DFT results

SevenNet-l3i5 (machine-learned potential) run on Ti4SnTe8 in F-43m, No. 216 finished: bulk modulus K = 23 GPa
HSE run on Al2B4N5As in Cm, No. 8 finished: calculated largest eigenvalue gap in the neighborhood of the Fermi level = 0.668 eV, calculated highest occupied to lowest unoccupied eigenvalue gap = 0.668 eV
r²SCAN+SOC run on CaCuIn2 in Cmcm, No. 63, zirconium dopant on a calcium site, on 1 of 8 sublattice sites finished: density of states within about 0.4 eV of the Fermi energy = 0.340 states/eV per atom
HSE run on TiVMo2N4 in P-6m2, No. 187, (11-20) face, 4.2 Å thick layer (remark: doubtful: it includes the strain energy of another functional's geometry) finished: surface formation energy = 2.84 J m-2
r²SCAN+SOC run on ScZr2N3 in P-3m1, No. 164, (10-10) face, 11.1 Å thick layer finished: work function = 4.00 eV
HSE run on Ag2CuSnSe4 in I-42m, (100) surface, 11.4 Å film finished: density of states within about 0.2 eV of the Fermi energy = 0.292 states/eV per atom
r²SCAN run on Sc3In2AlN6 in Amm2, No. 38, lead dopant on an indium site (site 2 of 2), 25% Pb substitution finished: lattice parameter a = 4.528 angstrom, lattice parameter b = 4.566 angstrom, unit-cell parameter c = 13.60 angstrom, doped-site bond distance d_avg, averaged over the 6 nearest neighbours = 2.349 angstrom, ΔV_atom/V_atom = 2.751 %
mBEEF run on MgY2Se3 in I4/mmm, No. 139, (0 0 1) face, 8.6 Å thick layer finished: density of states within about 0.2 eV of the Fermi energy = 0.559 states/eV per atom